HSE06 on r2SCAN geometries gives an O atom (bonded to 2 In and 2 Zn at 2.06 to 2.20 Å) in In-Zn-O in the amorphous phase (In:Zn at. ratio 1:3) (pristine, quenched model 1) (remark: such values missed their lab check; a learned potential made the glass) an oxygen-17 quadrupolar coupling C_Q of -3.78 MHz. LAK on r2SCAN geometries predicts that an O atom (bonded to 2 In and 1 Ga; 3.23 Å from the defect) at interstitial H (charge +1; as a hydroxyl; nearest metals In at 2.4 Å, In at 2.8 Å, Zn at 2.8 Å, In at 2.8 Å and In at 2.9 Å) in amorphous phase of In-Ga-Zn-O with 3:1:1 cation stoichiometry (remark: such values missed their lab check; a learned potential made the glass) has an oxygen-17 quadrupolar coupling C_Q of 4.83 MHz. HSE06 on r2SCAN geometries gives an O atom (bonded to 2 Ga and 2 Zn; 2.77 Å from the defect) at an O vacancy holding one H (charge -1; as H on metal; the missing O was bonded to 2 Ga and 2 Zn; nearest metals Ga at 1.3 Å, Zn at 1.8 Å, Zn at 2.1 Å, Zn at 3.2 Å and Zn at 3.4 Å) in amorphous Ga-Zn oxide (Ga:Zn = 1:1) (remark: such values missed their lab check; a learned potential made the glass; metals trap two of the electrons, and in HSE06 such forms are almost never as stable as charge +1) an oxygen-17 quadrupolar coupling C_Q of -3.25 MHz. HSE06 on r2SCAN geometries gives an O atom (bonded to 3 In; 3.23 Å from the defect) at an O vacancy (charge +2; the missing O was bonded to 3 In; nearest metals In at 2.0 Å, In at 2.3 Å, In at 2.7 Å, In at 3.2 Å and In at 3.3 Å) in amorphous In-Zn oxide (In:Zn = 5:1) (remark: such values missed their lab check; a learned potential made the glass) an oxygen-17 quadrupolar coupling C_Q of 6.00 MHz. HSE06 on r2SCAN geometries gives an O atom (of a hydroxyl; neighbours Ga at 1.87 Å (which has 4 O), In at 2.14 Å (6 O); H at 1.022 Å; 1.02 Å from the defect) at interstitial H (charge +1; as a hydroxyl; nearest metals Ga at 2.3 Å, Zn at 2.5 Å, Zn at 2.7 Å, In at 2.8 Å and In at 3.5 Å) in a-InGaZnO4 model prepared by cooling at 270 K/ps (remark: such values missed their lab check; a learned potential made the glass; includes a lasting rearrangement of the glass) an oxygen-17 quadrupolar coupling C_Q of 6.53 MHz and a quadrupolar asymmetry parameter ηQ of 0.21. r2SCAN with semicore states gives an O atom (bonded to 3 In at 2.00 to 2.16 Å) (the lower in coupling of 2 such) in amorphous phase of In-Ga-Zn-O with 3:2:1 cation stoichiometry (pristine, quenched model 1) (remark: such values missed their lab check; a learned potential made the glass) an oxygen-17 quadrupolar coupling C_Q of 5.17 MHz. HSE06 on r2SCAN geometries gives an O atom (bonded to 2 In, 1 Ga and 1 Zn; 3.61 Å from the defect) at an O vacancy holding one H (charge -1; as H on metal; the missing O was bonded to 2 In and 1 Ga; nearest metals Ga at 1.6 Å, In at 1.9 Å, In at 2.3 Å, In at 3.2 Å and Zn at 3.3 Å) in amorphous In-Ga-Zn oxide (In:Ga:Zn = 1:2:1) (remark: such values missed their lab check; a learned potential made the glass; metals trap two of the electrons, and in HSE06 such forms are almost never as stable as charge +1) an oxygen-17 quadrupolar coupling C_Q of 1.65 MHz. HSE06 on r2SCAN geometries predicts that an O atom (bonded to 3 In and 1 Zn at 1.99 to 2.23 Å) in amorphous In-Ga-Zn oxide (In:Ga:Zn = 1:1:4) (defect-free, quenched sample 1) (remark: such values missed their lab check; a learned potential made the glass) has an oxygen-17 quadrupolar coupling C_Q of -2.07 MHz.